Calculations on the band of the Ge-H stretch of GeH3 bonded to Si (one mode per cell) at the reacting site after the step GeH4(g) → GeH3* + H* (at the two atoms of one dimer (bare Si and bare Si)) on clean Si0.5Ge0.5(001) with the 2×1 reconstruction (2.5 nm² surface cell) with r²SCAN+rVV10 (remark: not checked against measurements; the product may have lower forms) yield an infrared intensity (per cell, field normal to the surface) of 27 km/mol.
Calculations on the band of the rock of CH3 bonded to C (the highest in wavenumber of 3 such; one mode per cell) at the reacting site after the step O-AlMe(OiPr)* + H2O → O-Al(OH)(OiPr)* + CH4 (earlier: AlMe2(OiPr) monomer binds at O-H and loses Me as CH4) on amorphous InGaZnO4 with 6.9 OH per nm² (1.2 nm² cell) with PBEsol (remark: not checked against measurements; one small patch, and a learned potential made the glass; the product may have lower forms; rough, from few k-points) yield an infrared intensity (per cell, summed over both in-plane directions) of 22 km/mol.
Calculations on the band of the rock of CH3 bonded to C (mixed with the N-C stretch of CH2 bonded to C and N; C-C stretch of CH3 bonded to C; the 2nd highest in wavenumber of 3 such; one mode per cell) at the reacting site after the step Hf(NEtMe)4 → Hf(NEtMe)3* + NEtMe* on clean Ge(100)-p(2×2) with buckled dimers (1.3 nm² surface cell) with rev-vdW-DF2 (remark: not checked against measurements; the product may have lower forms) yield an infrared intensity (per cell, field normal to the surface) of 21 km/mol.
Calculations on the band of the antisymmetric Hf-O stretch of O bonded to three Hf (mixed with the skeletal bend at Hf bonded to seven O; one mode per cell) at the reacting site before the step HfCl3* → HfCl2* + Cl* (earlier: HfCl4 dissociates at its bond to Cl) on clean monoclinic HfO2(-111) surface (1.3 nm² surface cell) with PBEsol (remark: not checked against measurements; rough, from few k-points) yield an infrared intensity (per cell, summed over both in-plane directions) of 700 km/mol.
With r²SCAN+rVV10, we obtain for the band of the torsion of CH3 bonded to N (the lower in wavenumber of 2 such; 4 modes per cell) at the reacting site after the step Hf(NMe2)4 → Hf(NMe2)3* + NMe2* on clean Ru(0001) (1.0 nm² surface cell) (remark: not checked against measurements; the product may have lower forms) an infrared intensity (per cell, field normal to the surface) of 0.4 km/mol.
With rev-vdW-DF2, we obtain for the band of the O-H stretch of OH bonded to Si (one mode per cell) at the reacting site after the step Hf-O-H* + ZrCl4 → Hf-O-ZrCl3* + HCl (earlier: HfCl4 binds at O-H and loses Cl as HCl, then H2O replaces the grafted group's Cl with OH, releasing HCl (three times)) on hydroxylated α-cristobalite SiO2(101) (single silanols, 4.9 OH/nm²) (1.6 nm² surface cell) (remark: not checked against measurements; the product may have lower forms) an infrared intensity (per cell, field normal to the surface) of 2.3 km/mol.
Calculations on the band of the Si-H stretch of SiH bonded to Ge and two Si (one mode per cell) at the reacting site after the step SiH3CH3(g) → SiH2CH3* + H* (at two bonded surface atoms (bare Ge and bare Ge)) on Si(110) surface with all other sites capped by H (1.3 nm² surface cell) with PBEsol (remark: not checked against measurements; the product may have lower forms; rough, from few k-points) yield an infrared intensity (per cell, summed over both in-plane directions) of 67 km/mol.
With rev-vdW-DF2, we obtain for the band of the umbrella of CH3 bonded to C (2 modes per cell) at the reacting site before the step ZnEt* → Zn* + Et* (earlier: ZnEt2 dissociates at its bond to Et) on clean Ir(111) (1.0 nm² surface cell) (remark: not checked against measurements) an infrared intensity (per cell, field normal to the surface) of 2.6 km/mol.
Calculations on the band of the antisymmetric deformation of CH3 bonded to N (mixed with the umbrella of CH3 bonded to N; 8 modes per cell) at the reacting site after the step SiMe2(NMe2)2 → SiMe2(NMe2)* + NMe2* on bare α-Al2O3(0001) (1.4 nm² cell) with PBEsol (remark: not checked against measurements; other bonds also changed, which the equation doesn't show; the product may have lower forms; rough, from few k-points) yield an infrared intensity (per cell, summed over both in-plane directions) of 88 km/mol.
With r²SCAN+rVV10, we obtain for the band of the torsion of OH bonded to Si (one mode per cell) at the reacting site after the step O-H* + Hf(NMe2)4 → O-Hf(NMe2)3* + HNMe2 on 4H-SiC(0001), with one OH on each top Si atom (1.0 nm² cell) (remark: not checked against measurements; an idealized termination; the product may have lower forms) an infrared intensity (per cell, field normal to the surface) of 31 km/mol.
With PBEsol, we obtain for the band of the twist of NH2 bonded to Hf and Si (mixed with the rock of NH2 bonded to Hf and Si; the lower in wavenumber of 2 such; one mode per cell) at the reacting site after the step N-HfCl3* + NH3 → N-HfCl2(NH2)* + HCl (earlier: HfCl4 binds at N-H and loses Cl as HCl) on β-Si3N4(0001) with 6.0 NH2/nm² and 6.0 NH/nm² (1.5 nm² surface cell) (remark: not checked against measurements; the product may have lower forms) an infrared intensity (per cell, field normal to the surface) of 0.7 km/mol.
Calculations on the band of the O-H stretch of weakly hydrogen-bonded OH bonded to Hf and three Mg (the lower in wavenumber of 2 such; one mode per cell) at the reacting site after the step O-H* + Hf(NMe2)4 → O-Hf(NMe2)3* + HNMe2 on hydroxylated MgO(111), with 13.1 bridging OH per nm² (0.9 nm² cell) with rev-vdW-DF2 (remark: not checked against measurements; the product may have lower forms) yield an infrared intensity (per cell, field normal to the surface) of 1.0 km/mol.